Within optB86b-vdW on r2SCAN geometries, vacancy-assisted indium migration in trigonal ditungsten carbide (W2C) [P-31m] (on the W sublattice, in a pair with one W vacancy) (remark: not checked against measurements; the host rearranges differently round the pair and the lone vacancy) is found to have an Eb(solute–vacancy), with Eb > 0 for attraction of 0.92 eV.

Within PBEsol + harmonic transition-state theory on rescaled r2SCAN geometries and vibrations, interstitial fluorine diffusion in tetragonal Ti2CN [I41/amd] (F on the N site with that atom kicked out in the ground state, along the fastest diffusion direction, [001], at 1 bar F2, assuming a dilute solution and no compound formation) (remark: not checked against measurements; the lowest interstitial has a host atom off its site, which may take a high barrier to reach; in the undisturbed crystal it would dissolve less, bind to vacancies much more strongly and perhaps move faster; reaching this path from the most stable site may cost more) is found to have a common logarithm of the permeability coefficient in atoms per metre per second at 100 °C of -31.1, a common logarithm of the permeability coefficient in atoms per metre per second at 400 °C of -9.3 and a common logarithm of the permeability coefficient in atoms per metre per second at 800 °C of 0.8.

A pair made of a lithium-on-gallium substitution and an arsenic-on-nitrogen substitution (Li_{Ga}–As_{N}) in gallium nitride (GaN) (charge -1, spin 1/2, about C3v symmetry, nucleus: Li with 3 N at 1.96 Å, 1 As at 2.39 Å and 3 Ga at 2.64 Å, part of the defect, 2.39 Å from the atom with the most spin) was studied in hybrid DFT (HSE06), where its ⁷Li Fermi contact coupling A_iso equals -4.43 MHz, its axial component b of the ⁷Li hyperfine tensor (A∥ = A_iso + 2b) equals 2.12 MHz, its quadrupole coupling constant χ(⁷Li) equals -0.40 MHz, its asymmetry parameter η equals 0.00, its Voronoi spin population of the atom equals 0.042 electrons and its local s-channel spin population (PAW-sphere projection) equals -0.001 electrons.

Within optB88-vdW//rev-vdW-DF2, the Langmuir–Hinshelwood step cyclo[C(CHCH3)CHCHCHCH](a) + O(a) → cyclo[C(CHCH2)CHCHCHCH](a) + OH(a) over Rh(100) (remark: not checked against measurements) is found to have a ΔrE for separately adsorbed species of -0.32 eV.

Solute Li atoms in hexagonal hafnium diboride (HfB2) [P6/mmm] (chemical potentials bounded by the elemental phases or spontaneous vacancy formation, competing compounds not considered) was studied in DFT (r2SCAN) (remark: this method missed its lab check; may not be converged with the cell's size; this route is in doubt), where its equilibrium Ea for Hf-vacancy-assisted diffusion from the ground-state site, Hf-rich equals 10.14 eV and its Q (V_Hf mechanism, equilibrium, B-rich, from the most stable site) equals 6.93 eV.

Within RPBE on r2SCAN geometries, Bi migration by the vacancy mechanism in IrSi [Pnma] (on Si's site, paired with a vacancy of Si, axes b < a < c, rich limits set by the pure elements or spontaneous vacancies, ignoring other compounds) (remark: the same calculation in r2SCAN missed its lab check; an upper bound; diffusion in real samples may be far faster) is found to have an activation energy of diffusion with equilibrium vacancies, Ir-rich of 2.72 eV and an activation energy of diffusion with equilibrium vacancies, Si-rich of 4.04 eV.

the reaction of the NH2O⁻ anion with SiH3–GeH3 (model compound for SiGe) that cleaves the Si–Ge linkage in water (extra explicit waters: 3, etchant: 1 M, mechanism: associative) was studied in PBE0-D3(BJ)/SMD//B3LYP-D4 (remark: this method missed its lab check; no saddle was found, so a constrained structure stands in for it), where its Gibbs free energy of TS2 (Si–Ge bond cleavage) relative to the separated reactants at 25 °C equals 25.7 kJ/mol.

Within r2SCAN on HSE06 geometries, an oxygen vacancy (V_{O}) in zircon (ZrSiO4) (charge +1, spin 1/2, about Cs symmetry, nucleus: Si with 3 O at 1.61 Å, with the most spin) (remark: this charge is never the stable one) is found to have a Voronoi spin population of the atom of 0.519 electrons.

(Mg, Ti)-codoped w-GaN with Mg on 16.7% and Ti on 16.7% of cation sites ((0001) film, +2% biaxial strain, one Ga32Mg8Ti8N48 SQS, single-domain) was studied in DFT (r2SCAN) (remark: the same calculation in r2SCAN+rVV10 missed its lab check), where its d33,f (clamped film, out-of-plane) equals 6.26 pm/V.

Within DFT (r2SCAN), Pd segregating to the (21-31) twin boundary of hexagonal close-packed Ru (solute swapped for a Ru atom 0.2 Å from the plane of the boundary, one per 0.93 nm² of boundary area) (remark: this method missed its lab check) is found to have a segregation energy relative to a substitutional site in bulk Ru (negative = favorable segregation) of -0.54 eV.

Within binary-encounter-Bethe (BEB) theory on G0W0 levels//ωB97X-D3(BJ), gaseous AsI2 (name: arsenic diiodide) (remark: this method missed its lab check) is found to have a peak total electron-impact ionisation cross-section of 15.7 Å².

Within PBEsol on r2SCAN+rVV10 geometries, a substrate-free ZrO2 film 4 cation layers thick, cut parallel to the (100) plane of the antipolar Pbca crystal (indexed with a = 10.1 Å, b = 5.3 Å, c = 5.1 Å, no adsorbates) (remark: not checked against measurements; it may have no barrier to the lower form; only metastable) is found to have a γ_surf (mean of both faces) of 1.72 J/m^2, an excess energy over the monoclinic bulk crystal (space group P21/c) of 758.8 meV per cation and an absolute electrostatic potential energy difference between the vacuum regions on either side of the slab of 0.00 eV.

the gas-phase ion-pair formation e⁻ + Sn(OEt)4 → Sn(OEt)3⁻ + OEt⁺ (rearranged) + e⁻ was studied in B2GP-PLYP-D3(BJ)//ωB97X-D3(BJ) (remark: not checked against measurements), where its thermochemical reaction threshold ΔE(0 K) equals 6.37 eV.

An O atom (neighbours In at 2.08 Å (which has 4 O), Ga at 2.10 Å (4 O), Ga at 2.15 Å (5 O), In at 2.24 Å (6 O); 2.33 Å from the defect) at an O vacancy with one H 3.6 Å away (charge 0; as H on metal; the missing O was bonded to 1 In, 1 Ga and 1 Zn; the metals nearest to the vacant site are In at 1.9 Å, In at 2.0 Å, In at 2.1 Å, In at 3.3 Å and In at 3.8 Å) in amorphous InGaZnO_x (In/Ga/Zn molar ratio 2/1/2) was studied in HSE06 on r2SCAN geometries (remark: a learned potential made the glass; this form is never the stable one in HSE06), where its l = 0 component of the spin population in the atom's PAW augmentation sphere equals 0.004 electrons and its p component of the local spin magnetization in the PAW sphere equals 0.065 electrons.

The recoil ejection of F from the surface of monoclinic HfO2(-111), initially bare, with 0.8 HF per nm² added (F recoil perpendicular to and away from the surface, site 0.81 Å below the outermost atom, 2 F–Hf surface bonds, cell area 1.31 nm², 0 K) was studied in PBEsol on r2SCAN geometries (remark: not checked against measurements), where its unrelaxed removal energy of neutral F (all atoms fixed) equals 7.73 eV.

An O atom (bonded to 4 In; 3.87 Å from the defect) at interstitial H (charge -1; as H on metal; nearest metals In at 2.0 Å, In at 2.1 Å, In at 2.1 Å, In at 2.4 Å and In at 4.0 Å) in amorphous In-Ga oxide (In:Ga = 3:1) was studied in DFT (r2SCAN) (remark: not checked against measurements; a learned potential made the glass; usually not the lowest form at this charge; without the cell's charged background, about 0.2 eV higher per unit of positive charge; with the core hole its sign may differ), where its initial-state contribution to the O 1s binding energy shift from the average over O atoms in the defect-free film equals 0.34 eV and its initial-state O 1s core-level binding energy shift relative to the same atom in the defect-free structure equals -0.02 eV.